Simulation summary

When RhPt2Sn2 [No. 164] is calculated with vdW-DF3-opt1, the calculated band gap is 0.00 eV.
We ran PET-MAD-S 1.6 (machine-learned potential) on SrTe [P63/mmc] (+2.4% uniaxial strain along [11-20]) and found that its volume is 38.3 Å³/atom.
When ScPb2TaO6 [No. 38] is calculated with sX-LDA, the calculated smallest direct gap is 3.571 eV.
When 1T-NbSe2 [P-3m1] is calculated with GFN1-xTB (tight binding) (remark: without LO-TO splitting), the highest zone-center phonon is 274 cm-1.
When ordered Mg0.5Cd0.5SiAs2 [No. 82] is calculated with HSE06, the calculated band gap is 1.91 eV.
We ran PBEsol+DMFT on IrRh5Co4 [No. 65] (remark: not the ground state) and found that its largest lasting moment of a d shell in the paramagnet is 0.646 μB, its largest instantaneous moment of a d shell is 1.631 μB and its mass enhancement of the quasiparticles is 1.698.
We ran PBEsol on ordered Sc0.4In0.4Ga0.2N [No. 166] and found that its elastic constant C33 is 379.9 GPa, its elastic constant C44 is 86.34 GPa, its Poisson's ratio (Hill average) is 0.286, its longitudinal speed of sound in a polycrystal is 7.048 km/s, its transverse speed of sound in a polycrystal is 3.859 km/s and its elastic Debye temperature is 570.1 K.
When PtNiSi4 [No. 166] is calculated with LDA, the volume is 14.3 Å³/atom.
We ran PBEsol on SnSe2O6 [P21/c] (-2.4% biaxial strain in the (100) plane) and found that its lowest optical phonon at the zone centre (negative if imaginary) is 35.02 cm⁻¹.
When Ni2PtAg3Bi6 [No. 148] (-1% biaxial strain in the (0001) plane) is calculated with PET-OMAD-S (machine-learned potential) (remark: without LO-TO splitting), the highest zone-center phonon is 162 cm-1.
When Y2AgSn [No. 38] is calculated with HSE06 (remark: without LO-TO splitting), the highest zone-center phonon is 171 cm-1.
When CuO (cupric oxide) [No. 131] (-1.6% uniaxial strain along [100]) is calculated with PBEsol, the density of states within about 0.2 eV of the Fermi level is 0.561 states/eV per atom, the mean Fermi velocity is 2.960 10⁵ m/s, the energy relative to the unstrained cell is 1.565 meV/atom and the uniaxial stress, positive in tension is -2.591 GPa.